Calculated properties

With DFT-PBEsol, we obtain for Pd3Se4 [C2/m] a density of states within about 0.2 eV of the Fermi energy of 0.443 states/eV per atom, a Voigt–Reuss–Hill shear modulus of 26.19 GPa, a Young's modulus E in the Hill approximation of 71.91 GPa, a Voigt-Reuss-Hill Poisson ratio ν_VRH of 0.373, an aggregate compressional wave velocity VP of 4.027 km/s and a speed of sound (shear waves, polycrystal) of 1.813 km/s.

Calculations on the (112̄0) facet of NbIrCo [P6₃/mmc, hexagonal] (8.4 Å thick layer) with r2SCAN+rVV10 yield a work function φ of 4.75 eV.

With DFT (r2SCAN), we obtain for the (100) facet of Mg₅Au₃ [I4/mcm, tetragonal] (10.6 Å thick layer) a surface energy γ of 1.14 J/m2.

Calculations on TiNb₂As [I4̄, tetragonal] with SevenNet-l3i5 (machine-learned potential) yield a bulk elastic modulus of 146 GPa.